DFT results

When Zr substituting for Ti in TiAgZn6 (P4/mmm) (1 in 4) is calculated with r2SCAN+SOC, the density of states within about 0.4 eV of the Fermi level is 0.332 states/eV per atom. We ran DFT (r2SCAN) on Sc5Pd4Au (No. 123) and found that its lattice constant a is 3.287 Å and its lattice constant c is 16.84 Å.